Computed values

1. InGaZnO$_{4}$ (amorphous, low density, 5.24 g/cm³), Zn atom (bonded to 4 O; 3.73 Å from the defect) at an O vacancy holding two H (charge 0; as two H on metals; the missing O was bonded to 2 In and 1 Ga; nearest metals Ga at 1.8 Å, In at 2.3 Å, In at 2.4 Å, Ga at 3.2 Å and Ga at 3.4 Å): DFT-r2SCAN (remark: not checked against measurements; a learned potential made the glass; with the core hole its sign may differ) initial-state ΔBE(Zn 1s) vs. the Zn mean in the defect-free film 0.18 eV, ΔE$_{B}$(Zn 1s, initial state) with respect to the same site in the defect-free cell 0.18 eV